1. surface reaction CH<sub>3</sub>NH_ads → CH<sub>3</sub>_ads + NH_ads on C54 TiSi<sub>2</sub>(111), Si termination: harmonic transition-state theory on rev-vdW-DF2 (remark: this method missed its lab check on barriers; a lower minimum than the products' lies just after the saddle) log10 of the backward rate constant in s⁻¹ (300 °C, per site at unit coverages) -4.9
2. loss of one I atom from adsorbed Al(C<sub>2</sub>H<sub>5</sub>)<sub>2</sub>I to the Al/Sc-terminated Al<sub>3</sub>Sc(111) surface, leaving Al(C<sub>2</sub>H<sub>5</sub>)<sub>2</sub>* and I*: harmonic transition-state theory on RPBE//rev-vdW-DF2 (remark: no saddle, as the path falls straight to the products) log10 of the backward rate constant in s⁻¹ (300 °C, per site at unit coverages) 10.3, log10 of the reaction probability per collision from the gas (300 °C) -0.6
3. fragmentation of surface-bound CHOH into surface-bound CH and OH on the (001) face of beta-Mo<sub>2</sub>N terminated by molybdenum and nitrogen: harmonic transition-state theory on rev-vdW-DF2 (remark: this method missed its lab check on barriers; the saddle has no imaginary mode on a rigid slab) log10 of the backward rate constant in s⁻¹ (300 °C, per site at unit coverages) -4.0
4. reaction Ta(NH3)Cp(CO)2* → Ta(NH3)Cp(CO)* + CO* on N-terminated ε-TaN(10-11): harmonic transition-state theory on RPBE//rev-vdW-DF2 (remark: the barrier may be far too high, as the path may not begin at the reactant's lowest pose; an earlier saddle may be higher) log10 of the backward rate constant in s⁻¹ (300 °C, per site at unit coverages) 11.7